Relaxed structures from a DFT study of these cases:
- HfCl4 adsorbed on a full inhibitor layer of benzoic acid (bound by PhCOOH + OH* → C7H5O2* + H2O; 3.4 per nm²) on amorphous SiO2 with 4.1 OH per nm²
- the reaction [C7H5O2]* + HfCl4 → Cl* + [C7H5O2]HfCl3 at a full inhibitor layer of benzoic acid (bound by PhCOOH + OH* → C7H5O2* + H2O; 3.4 per nm²) on amorphous SiO2 with 4.1 OH per nm²
- the reaction O-H* + HfCl4 → O-HfCl3* + HCl at a full inhibitor layer of benzoic acid (bound by PhCOOH + OH* → C7H5O2* + H2O; 3.4 per nm²) on amorphous SiO2 with 4.1 OH per nm²
- HfCl4 adsorbed on a full inhibitor layer of benzoic acid (bound by PhCOOH + OH* → C7H5O2* + H2O; 3.4 per nm²), less one molecule per cell, on amorphous SiO2 with 4.1 OH per nm²
- the reaction [C7H5O2]* + HfCl4 → Cl* + [C7H5O2]HfCl3 at a full inhibitor layer of benzoic acid (bound by PhCOOH + OH* → C7H5O2* + H2O; 3.4 per nm²), less one molecule per cell, on amorphous SiO2 with 4.1 OH per nm²
- the reaction O-H* + HfCl4 → O-HfCl3* + HCl at a full inhibitor layer of benzoic acid (bound by PhCOOH + OH* → C7H5O2* + H2O; 3.4 per nm²), less one molecule per cell, on amorphous SiO2 with 4.1 OH per nm²

They can include metastable forms and reference structures, such as a clean host or a free molecule. Learned potentials proposed many of the starting structures, and made any amorphous part.

A slab (C28H28O64Si29), relaxed in r2SCAN+rVV10 with the first 34 atoms held:
149
Lattice="12.0481 0 0 -0.1842 12.0409 0 0 0 30" pbc="T T F"
H 6.495 8.504 6
H 1.397 2.37 6.221
H 5.891 4.253 6.189
H 11.44 11.547 6.235
O 0.269 11.591 6.618
O 0.771 2.226 6.933
O 8.161 3.645 7.092
H 10.633 4.226 7.212
Si 6.606 3.958 7.436
Si 6.571 8.685 7.449
Si 0.771 0.764 7.654
O 7.192 10.182 7.744
H 2.94 4.14 7.884
Si 9.444 3.98 8.027
O 5.941 2.668 8.148
O 7.549 7.546 8.092
O 5.076 8.57 8.086
O 2.237 0.405 8.21
O 6.488 5.182 8.481
O 9.145 0.083 8.704
O 11.695 0.874 8.784
O 9.067 5.368 8.81
O 3.884 10.753 8.875
O 9.703 2.679 8.951
Si 7.654 6.183 8.968
Si 7.948 10.878 9.001
Si 3.326 0.06 9.346
Si 10.2 1.178 9.301
Si 4.285 9.267 9.312
O 8.806 9.659 9.647
O 2.968 8.441 9.835
O 6.863 11.426 10.101
O 5.329 9.28 10.562
O 2.308 11.819 10.685
Si 3.014 4.295 9.331
O 3.01 5.891 9.465
O 4.472 1.162 9.655
Si 5.359 2.513 9.659
O 4.386 3.747 9.988
O 1.808 3.589 10.153
O 7.303 6.459 10.515
Si 2.854 7.022 10.576
O 6.546 2.605 10.769
O 10.347 1.109 10.904
Si 9.18 9.479 11.224
O 1.413 6.787 11.292
O 10.643 10.036 11.536
O 11.737 3.294 11.556
O 4.137 7.033 11.579
Si 1.31 3.311 11.674
O 9.004 7.964 11.734
Si 7.085 11.498 11.706
O 9.037 3.18 11.773
Si 10.459 2.382 11.913
Si 4.977 8.393 11.924
Si 7.603 2.437 11.979
Si 7.667 7.07 11.953
Si 2.002 0.281 12.14
O 7.961 0.86 12.064
O 8.129 10.338 12.112
O 1.952 1.915 12.218
O 0.315 11.799 12.332
O 6.416 7.949 12.526
O 1.727 4.571 12.641
O 5.834 11.345 12.717
Si 1.201 6.11 12.757
Si 11.402 10.628 12.837
O 4.013 9.244 12.895
O 8.01 5.915 13.014
O 2.778 11.6 13.223
O 10.738 1.842 13.402
O 11.738 6.084 13.375
O 0.183 9.354 13.389
O 7.037 2.787 13.456
O 1.935 7.199 13.728
O 10.322 11.284 13.895
Si 3.369 10.286 13.962
H 7.828 10.156 14.203
Si 1.143 8.489 14.367
Si 5.933 11.317 14.37
Si 10.248 0.751 14.47
Si 8.523 5.755 14.527
O 9.097 4.259 14.704
O 5.501 5.322 14.734
Si 7.324 1.924 14.8
O 6.195 0.786 14.924
O 8.734 1.133 14.873
Si 11.298 6.504 14.892
O 9.72 6.815 14.867
O 2.273 9.509 14.877
O 7.171 10.405 14.862
O 4.549 10.74 14.954
O 0.991 0.17 15.256
O 0.109 7.79 15.423
C 6.014 6.107 15.488
H 9.355 3.971 15.601
O 7.373 6.216 15.611
O 11.047 0.981 15.896
O 11.597 5.28 15.941
H 3.416 6.09 15.947
C 0.317 0.748 16.079
O 7.012 2.862 16.11
C 5.29 7.035 16.381
C 3.907 6.881 16.5
H 2.798 0.536 16.962
O 1.446 4.795 17.019
H 7.015 8.17 16.972
H 4.923 3.484 17.052
C 0.346 5.278 17.051
C 5.947 8.042 17.089
C 7.641 3.393 17.156
O 8.856 3.429 17.255
C 3.191 7.725 17.332
C 0.824 1.265 17.365
H 9.831 6.232 17.414
H 2.117 7.609 17.428
C 2.172 1.065 17.671
C 5.331 3.961 17.934
C 5.221 8.893 17.91
H 11.003 2.123 17.993
C 3.845 8.734 18.033
C 6.712 3.976 18.143
C -0.006 1.956 18.25
C 11.784 5.882 18.259
C 10.466 6.343 18.283
H 5.727 9.69 18.441
H 3.424 4.596 18.646
H 3.276 9.406 18.667
C 4.49 4.593 18.838
C 2.684 1.551 18.863
H 3.731 1.409 19.1
C 7.245 4.608 19.269
C 0.514 2.436 19.443
H 8.318 4.607 19.411
H 1.553 5.649 19.36
C 0.534 6.011 19.398
C 9.96 6.937 19.431
H 8.937 7.294 19.44
C 1.856 2.235 19.749
C 5.023 5.235 19.949
H 11.923 2.979 20.129
C 6.4 5.236 20.169
C 0.024 6.602 20.542
H 4.367 5.747 20.643
C 10.76 7.069 20.558
H 2.263 2.62 20.677
H 6.811 5.735 21.038
H 0.649 6.708 21.421
H 10.365 7.538 21.451

A slab (C21ClH23O62Si29), relaxed in r2SCAN+rVV10 with the first 34 atoms held:
136
Lattice="12.0481 0 0 -0.1842 12.0409 0 0 0 27.5" pbc="T T F"
H 6.495 8.504 6
H 1.397 2.37 6.221
H 5.891 4.253 6.189
H 11.44 11.547 6.235
O 0.269 11.591 6.618
O 0.771 2.226 6.933
O 8.161 3.645 7.092
H 10.633 4.226 7.212
Si 6.606 3.958 7.436
Si 6.571 8.685 7.449
Si 0.771 0.764 7.654
O 7.192 10.182 7.743
H 2.94 4.14 7.884
Si 9.444 3.98 8.027
O 5.941 2.668 8.148
O 7.549 7.546 8.092
O 5.076 8.57 8.086
O 2.237 0.405 8.21
O 6.488 5.182 8.481
O 9.145 0.083 8.704
O 11.695 0.874 8.784
O 9.067 5.368 8.81
O 3.884 10.753 8.875
O 9.703 2.679 8.951
Si 7.654 6.183 8.968
Si 7.948 10.878 9
Si 3.326 0.06 9.347
Si 10.2 1.178 9.301
Si 4.285 9.267 9.312
O 8.806 9.659 9.647
O 2.968 8.441 9.835
O 6.863 11.426 10.101
O 5.329 9.28 10.562
O 2.308 11.819 10.685
Si 3.015 4.297 9.331
O 3.009 5.893 9.47
O 4.47 1.163 9.658
Si 5.361 2.513 9.662
O 4.386 3.747 9.987
O 1.807 3.593 10.152
O 7.301 6.467 10.512
Si 2.854 7.024 10.581
O 6.541 2.602 10.78
O 10.355 1.11 10.903
Si 9.186 9.479 11.218
O 1.415 6.793 11.301
O 10.654 10.043 11.507
O 11.738 3.299 11.556
O 4.138 7.036 11.583
Si 1.31 3.32 11.673
O 9.009 7.967 11.735
Si 7.094 11.497 11.705
O 9.037 3.181 11.763
Si 10.458 2.385 11.91
Si 4.977 8.397 11.924
Si 7.607 2.434 11.986
Si 7.667 7.075 11.952
Si 2.013 0.291 12.139
O 7.971 0.857 12.062
O 8.142 10.341 12.11
O 1.956 1.922 12.213
O 0.331 11.809 12.383
O 6.417 7.957 12.526
O 1.732 4.576 12.641
O 5.845 11.337 12.718
Si 1.205 6.115 12.767
Si 11.4 10.621 12.819
O 4.001 9.256 12.879
O 8.008 5.914 13.005
O 2.775 11.629 13.252
O 10.734 1.84 13.396
O 11.747 6.086 13.392
O 0.186 9.349 13.367
O 7.065 2.774 13.472
O 1.944 7.208 13.734
O 10.326 11.279 13.876
Si 3.379 10.295 13.959
H 7.849 10.136 14.199
Si 1.143 8.496 14.362
Si 5.956 11.302 14.373
Si 10.288 0.747 14.482
Si 8.531 5.755 14.516
O 9.129 4.269 14.69
O 5.503 5.309 14.718
Si 7.358 1.914 14.821
O 9.714 6.835 14.845
O 6.238 0.766 14.93
O 8.779 1.134 14.91
Si 11.291 6.521 14.902
O 2.259 9.541 14.866
O 7.186 10.375 14.856
O 4.566 10.73 14.948
O 0.103 7.814 15.418
C 6.017 6.086 15.48
H 9.353 3.979 15.599
O 7.377 6.193 15.603
O 11.589 5.313 15.965
H 3.419 6.062 15.958
Cl 11.475 0.915 16.114
O 7.03 2.852 16.12
C 5.296 7.008 16.379
C 3.913 6.856 16.504
H 7.023 8.144 16.961
H 4.928 3.407 17.084
C 0.269 5.348 17.124
C 5.956 8.018 17.083
C 7.648 3.431 17.153
O 8.861 3.522 17.231
O 1.348 4.824 17.183
C 3.2 7.705 17.333
H 9.721 6.261 17.353
H 2.128 7.59 17.434
C 5.233 8.872 17.902
C 5.326 3.912 17.954
C 3.857 8.716 18.029
C 6.708 3.988 18.142
C 10.339 6.478 18.214
C 11.667 6.051 18.256
H 5.74 9.671 18.429
H 3.403 4.476 18.696
H 3.292 9.391 18.661
C 4.472 4.515 18.866
C 7.231 4.655 19.253
C 9.796 7.165 19.29
H 8.762 7.488 19.251
H 8.305 4.699 19.379
H 1.42 5.969 19.407
C 0.392 6.307 19.392
C 4.995 5.19 19.962
C 6.373 5.255 20.159
C 10.573 7.43 20.411
C 11.896 6.998 20.462
H 4.328 5.675 20.665
H 6.775 5.78 21.017
H 10.15 7.975 21.246
H 0.453 7.205 21.336
